DFT results

r2SCAN ΔSCF on r2SCAN+rVV10 geometries gives a C atom (in C5HF6O2, which has no bond to the surface; bonded to O and 2 C; one of 2 alike) of reacted hexafluoroacetylacetone (enol) (split into C5HF6O2 (with no bond to the surface) and H (on N)) on β-Si₃N₄(0001) surface with 6.0 NH₂ and 6.0 NH groups per nm² (coverage 0.67 per nm²) (remark: not checked against measurements; other products may be lower; less sure, as electrons probably drifted into a level that the hole pulls down) a core-level C 1s binding-energy shift (relative to C bonded to O and 2 C in gaseous Hhfac, 1.23, 1.43 and 1.54 Å from its heavy neighbours) of -3.46 eV and a final-state (screening) part of the C 1s shift (relative to C bonded to O and 2 C in gaseous Hhfac, 1.23, 1.43 and 1.54 Å from its heavy neighbours) of -1.07 eV. rev-vdW-DF2 on r2SCAN+rVV10 geometries gives one Kr atom in non-crystalline Al₂O₃ (at one cell's lowest site, centred 2.33 Å from the nearest atom of the undisturbed glass, closest contact Kr to Al 2.75 Å) (remark: not checked against measurements; a learned potential made the glass) a solution energy (from the free gas, negative if bound) of 1.44 eV.